tetragonal CaY3Ag4 intermetallic (space group P4/mmm), Ag_Y× center (site 2 of 3), calculated in a cell of 32 atoms | r2SCAN+rVV10 | average DOS within approximately ±0.4 eV of the Fermi level 0.651 states/eV per atom
TiW2NbO8 (space group Pmmm) | DFT (r2SCAN) | average DOS within approximately ±0.4 eV of the Fermi level 0.474 states/eV per atom